Calculated properties

Formula	Space group	Case	Theory	Unrelaxed E_form [eV]	Total magnetic moment change ΔM [μ_B]
Nb3Se4	P63/m, no. 176	neutral Nb vacancy, at the Nb-rich extreme	DFT (r2SCAN)	2.26	0.0
ScInO3	R-3, no. 148	neutral Sc vacancy, at the Sc-rich extreme	DFT (r2SCAN)	15.55	1